When Ru(Co) in B2 cobalt aluminide (1 out of 16) is calculated with HSE06, the DOS within ~0.4 eV of E_F is 0.142 states/eV per atom.
When Co7V3(100) surface [C2/m] (6.2 Å thick film) is calculated with PBEsol+DMFT, the largest long-lived d-shell local moment in the paramagnetic state is 0.622 Bohr magnetons, the max. instantaneous d moment is 2.031 Bohr magnetons and the effective mass enhancement is 1.934.
We ran r2SCAN on neutral Vac(O) (site 3 of 8) in Nb2AlScO8 [Cm] (36 atoms per supercell) and found that its net spin magnetic moment per cell is 2 Bohr magnetons.
We ran HISS+SOC on Rh2B(001) surface [Pnnm] (4.7 Å thick film) and found that its computed energy gap is 0.00 eV.
When Zn2Ag2SrBa [P-3m1] is calculated with PET-OMAD-S (machine-learned potential), the Voigt–Reuss–Hill shear modulus is 17.31 GPa, the VRH Young's modulus is 45.12 GPa, the elastic stiffness constant C11 is 75.08 GPa, the elastic stiffness constant C12 is 42.04 GPa, the elastic stiffness constant C13 is 19.80 GPa and the elastic stiffness constant C33 is 48.63 GPa.
We ran WC on the (101) surface of γ-ZrH [P42/mmc] (10.8 Å film) and found that its DOS within ~0.2 eV of E_F is 0.781 states/eV per atom.
When GaIn3La4O12 [P-1] is calculated with HSE06, the ΔE_f is -2.69 eV/atom.
We ran r2SCAN on Cd(Mn) in H2MnPCO6 [C2/m] (1 out of 4) and found that its net spin magnetic moment per cell is 15 Bohr magnetons and its largest single-site spin moment (m_max) is 4.438 Bohr magnetons.
We ran r²SCAN+rVV10 on Fe(Zn) (next to 4 Se) in Zn2HgSe2Te [P3m1] (1 out of 8) and found that its largest single-site spin moment (m_max) is 3.441 Bohr magnetons.
When Cu4SnGeTe6 [Cm] is calculated with BEEF-vdW, the DOS within ~0.4 eV of E_F is 0.291 states/eV per atom and the excess enthalpy over a mechanical mixture of Cm Cu2SnTe3 and Cm Cu2GeTe3 is 2.177 meV atom⁻¹.
We ran r2SCAN on scheelite scandium vanadate(001) surface (13.2 Å thick film) and found that its electron affinity χ is 5.34 eV.
We ran HSE06 on ordered TaW4.5Mo0.5 [P-3m1] and found that its computed energy gap is 0.00 eV.
When the (100) surface of Li2ZrO3 [Cmmm] (4.2 Å film) is calculated with r2SCAN, the VBM depth below vacuum is 6.00 eV.
We ran HSE06 on InLaPo2(010) surface [Amm2] (8.9 Å thick film) and found that its mean distance to the closest neighbouring atom is 3.083 Å, its z_max − z_min of the slab's atomic positions is 7.449 Å and its smallest interatomic separation is 2.917 Å.
When a two-dimensional structure of LaFI2 [P63/mmc] (layer number N = 1) is calculated with TPSS, the electron affinity χ is 3.73 eV.
We ran HSE06 on LaCa3Ge2(110) surface [Pmc21] (12.7 Å thick film) and found that its WF is 3.38 eV.
When Nb(Sn) in SnLa2CaO6 [R-3] (1 out of 4) is calculated with BEEF-vdW, the net spin magnetic moment per cell is 0.999 Bohr magnetons and the largest single-site spin moment (m_max) is 0.561 Bohr magnetons.
We ran r²SCAN+D3(BJ) on Sb(Ge) (site 2 of 2) in Pd2Ge [P31m] (1 out of 9) and found that its energy of substitution is 0.18 eV.
We ran r2SCAN on CoMn3V2Si2(11-20) surface [R3m] (7.9 Å thick film) (remark: doubtful) and found that its DOS within ~0.2 eV of E_F is 0.439 states/eV per atom, its spin polarization P close to the Fermi level is -55.44 % and its largest single-site spin moment (m_max) is 3.374 Bohr magnetons.
When the (100) surface of AgCd2AlSe4 [I-42m] (15.0 Å film) is calculated with LDA, the VBM depth below vacuum is 5.89 eV.
When IrCr(101) surface [P4/mmm] (6.4 Å thick film) is calculated with SevenNet-0 (machine-learned potential), the specific surface energy is 1.84 J m⁻².
When Hg(Al) in AlAgZr [P63/mmc] (1 out of 12) is calculated with PBEsol, the DOS within ~0.4 eV of E_F is 0.700 states/eV per atom.
We ran vdW-DF-cx on neutral Y(i) in Zn4YCa [Immm] (24 atoms per supercell) and found that its DOS within ~0.4 eV of E_F is 0.642 states/eV per atom.
We ran HSE06 on MoTa2Ti6 [P-3] (remark: doubtful: it includes the strain energy of another functional's geometry) and found that its ΔE_f is 0.02 eV/atom.